{"compound": "aluminum nitride/In0.125Al0.4375Ga0.4375N interface, strained to AlN (0001)", "method": "HSE06+SOC", "electron barrier from the first layer into the second [eV]": -1.395, "calculated first layer's gap [eV]": 5.636, "calculated second layer's gap [eV]": 3.598}